Crystal	Space group	Method	Result
ZrMnGa	Imma	DFT-r2SCAN	Zr 4d orbital occupancy per atom 3.1; zirconium 4d band centre (filled states only, Fermi level at zero) -1.85 eV; Mn 3d orbital occupancy per atom 5.6; manganese 3d band centre (filled states only, Fermi level at zero) -2.77 eV; Ga 4s orbital occupancy per atom 1.1; gallium 4s band centre (filled states only, Fermi level at zero) -7.17 eV
Mo3Al2Si4	C2	DFT-r2SCAN	elastic modulus c46 -5.9 GPa
Ba8AuBi5	I-4	r2SCAN+rVV10	effective mass of electrons 1.40 m₀
Ti12PtAl3	P4/mmm	DFT-r2SCAN	mean Bader basin volume V_Bader of Ti 14.0 Å^3; mean Bader basin volume V_Bader of Pt 28.3 Å^3; mean Bader basin volume V_Bader of Al 22.2 Å^3
YCuSnTe2Se	Cmcm	DFT-HSE06	calculated band gap Eg 1.48 eV
Y8AsP3Te3	R-3m	r2SCAN+rVV10	optical reflectivity R at 450 nm 30 %; optical reflectivity R at 550 nm 24 %; optical reflectivity R at 633 nm 24 %; optical reflectivity R at 650 nm 24 %
Na2Pb2OsO6	C2/m	DFT-r2SCAN	Js 0.13 T; spin polarization P at the Fermi energy 100 %
Ca5Pt2Ga	I4/mcm	DFT-r2SCAN	shear modulus 22.7 GPa; Young's modulus 58.1 GPa; Poisson's ratio (μ) 0.28; mass per unit volume 5.15 g/cc; bulk modulus (K) 43.4 GPa; universal elastic anisotropy index 0.37
TiNb14In	P4/mmm	DFT-r2SCAN	Ti 3d orbital occupancy per atom 2.8; titanium 3d band centre (filled states only, Fermi level at zero) -1.21 eV; Nb 4d orbital occupancy per atom 4.2; niobium 4d band centre (filled states only, Fermi level at zero) -1.73 eV; In 5s orbital occupancy per atom 1.0; indium 5s band centre (filled states only, Fermi level at zero) -6.68 eV
C14H12BrClN2O4	P21	r2SCAN+rVV10	N 2p orbital occupancy per atom 3.4; barycentre of the filled part of the N 2p band referenced to the valence band edge Ev -4.57 eV; Br 4p orbital occupancy per atom 5.0; barycentre of the filled part of the Br 4p band referenced to the valence band edge Ev -2.01 eV; Cl 3p orbital occupancy per atom 5.1; barycentre of the filled part of the Cl 3p band referenced to the valence band edge Ev -2.56 eV
C10H7FN2O2	P21	r2SCAN+rVV10 shifted to the HSE06 gap	direct absorption onset at α = 1 μm⁻¹ 3.30 eV; calculated absorption threshold measured from the band-gap energy 0.07 eV; direct absorption onset at α = 10 μm⁻¹ 3.30 eV; direct optical absorption coefficient α at λ = 589 nm 0.00 per μm; theoretical maximum power conversion efficiency of a 0.5 μm thick solar cell from direct absorption 2.0 %
K4CdCl6 (potassium hexachlorocadmate)	R-3c	r2SCAN+rVV10	effective mass of holes in the a–b plane 4.8 m₀; mh* (∥ c) 6.2 m₀